[r2SCAN+rVV10] K3Ce3HfSe8 (space group R-3m): EFG tensor eigenvalue V_zz for K = -1.38 ×10²¹ V/m², (V_xx − V_yy)/V_zz at the K site = 0.10, abs(C_Q) for K = 2.01 MHz, highest NQR transition frequency for K = 1.01 MHz, EFG tensor eigenvalue V_zz for Hf = 0.62 ×10²¹ V/m², (V_xx − V_yy)/V_zz at the Hf site = 0.00